DFT results

[DFT-PBE] rhombohedral Ni₃In₂ (R3̄m, #166): density = 8.610 g/cm³, mean distance to the nearest neighbour = 2.605 Å, lattice constant a = 5.291 Å, lattice constant c = 19.37 Å, mean distance from the Ni site to its 11 nearest neighbours = 2.644 Å
[DFT-PBEsol] B2 ZnTi (Pm-3m): density = 6.314 g/cm³, mean distance to the nearest neighbour = 2.684 Å, lattice constant a = 3.100 Å, mean distance from the Ti site to its 8 nearest neighbours = 2.684 Å; vs experiment: a = 3.146 Å (B2 (CsCl type))
[DFT-PBEsol] orthorhombic ZnFeTe₂ (Pmmm, #47): density = 7.382 g/cm³, mean distance to the nearest neighbour = 2.763 Å, lattice constant a = 3.800 Å, lattice constant b = 4.010 Å, lattice constant c = 5.555 Å, mean distance from the Fe site to its 6 nearest neighbours = 2.768 Å
[DFT-PBEsol] Ba2SnPbO6 (Fm-3m), -1.6% biaxial strain in the (110) plane: density = 7.973 g/cm³, mean distance to the nearest neighbour = 2.222 Å, shortest distance from O to its first shell of neighbours = 2.025 Å, longest distance from O to its first shell of neighbours = 2.142 Å, strain normal to the (110) plane = 1.106 %
[DFT-PBEsol] trigonal ordered InP₀.₂₅As₀.₂₅Sb₀.₅ (P3m1, #156): density = 5.485 g/cm³, mean distance to the nearest neighbour = 2.671 Å, lattice constant a = 4.414 Å, lattice constant c = 14.51 Å, mean distance from the In site to its 4 nearest neighbours = 2.712 Å
[PBE+D3(BJ)] tetragonal ordered AsOBr₀.₅I₀.₅ (P4mm, #99): density = 5.712 g/cm³, mean distance to the nearest neighbour = 2.437 Å, lattice constant a = 3.634 Å, lattice constant c = 8.558 Å, mean distance from the As site to its 4 nearest neighbours = 2.129 Å
[DFT-PBE] monoclinic La₄PO₄Cl (C2/m, #12): density = 5.481 g/cm³, mean distance to the nearest neighbour = 2.523 Å, lattice constant a = 13.91 Å, lattice constant b = 4.029 Å, lattice constant c = 8.142 Å, β of the conventional cell = 114.3 °
[DFT-PBEsol] trigonal LaFe₃O₆ (P3m1, #156) (remark: not the ground state): density = 5.426 g/cm³, mean distance to the nearest neighbour = 1.993 Å, lattice constant a = 3.422 Å, mean distance from the Fe site to its first shell of neighbours = 2.061 Å
[DFT-PBE] trigonal AuIn (P3m1, #156): density = 10.73 g/cm³, mean distance to the nearest neighbour = 2.807 Å, lattice constant a = 3.813 Å, lattice constant c = 7.666 Å, mean distance from the Au site to its 12 nearest neighbours = 3.301 Å
[DFT-PBE] CuCo2AuSn2 (P-3m1): density = 11.00 g/cm³, mean distance to the nearest neighbour = 2.624 Å, lattice constant a = 4.445 Å, lattice constant c = 5.430 Å, mean distance from the Co site to its 11 nearest neighbours = 2.781 Å
[DFT-PBEsol] cubic AuGe₂ (Fm3̄m, #225): density = 9.467 g/cm³, mean distance to the nearest neighbour = 2.691 Å, lattice constant a = 6.215 Å, mean distance from the Ge site to its 4 nearest neighbours = 2.691 Å
[DFT-PBEsol] tetragonal TaSiAs (P4/nmm, #129): density = 9.917 g/cm³, mean distance to the nearest neighbour = 2.596 Å, lattice constant a = 3.480 Å, lattice constant c = 7.853 Å, mean distance from the Ta site to its 9 nearest neighbours = 2.679 Å; vs experiment: a = 3.499, c = 7.857 Å (tetragonal)
[DFT-PBEsol] monoclinic LaLuSi₂O₇ (C2, #5): density = 5.437 g/cm³, mean distance to the nearest neighbour = 1.752 Å, lattice constant a = 7.024 Å, lattice constant b = 9.031 Å, lattice constant c = 4.725 Å, β of the conventional cell = 100.8 °
[DFT-PBEsol] B2 RhFe (Pm-3m): density = 10.12 g/cm³, mean distance to the nearest neighbour = 2.567 Å, lattice constant a = 2.964 Å, mean distance from the Fe site to its 8 nearest neighbours = 2.567 Å; vs experiment: a = 2.983 Å (CsCl type)
[DFT-PBEsol] tetragonal ordered InP₀.₅Sb₀.₅ (P4/mmm, #123): density = 6.574 g/cm³, mean distance to the nearest neighbour = 2.881 Å, lattice constant a = 4.094 Å, lattice constant c = 5.762 Å, mean distance from the P site to its 6 nearest neighbours = 2.890 Å
[DFT-PBE] rutile hafnia (P4₂/mnm, #136): density = 9.143 g/cm³, mean distance to the nearest neighbour = 2.098 Å, lattice constant a = 4.865 Å, lattice constant c = 3.230 Å, mean distance from the Hf site to its 6 nearest neighbours = 2.099 Å; vs experiment: HfO2 (phase not stated): density 10 g/cm³